{"compound": "bare Mo2N(001) in its β phase", "system": "ordered monolayer of the thiol C12H26S (R-SH → RS* + ½ H2, R = dodecyl), 5.54 molecules/nm², 1 per cell", "method": "rev-vdW-DF2", "remark": "this kind of calculation missed its lab check; r2SCAN+rVV10's magnetism here may be an artefact; such tilts were far too large", "tilt of the tails from the surface normal [degrees]": 22}
{"compound": "HfO2 (polar orthorhombic, No. 29) doped with Sc and Mo on 6.25% and 3.12% of the cation sites respectively", "system": "fully relaxed, single Hf29Sc2MoO64 SQS", "method": "r2SCAN meta-GGA", "remark": "not checked against measurements", "calculated band gap (counting any defect levels) [eV]": 2.2}